DFT results

At the HSE06 level, half-Heusler lithium zinc phosphide shows a computed smallest direct gap of 2.611 eV.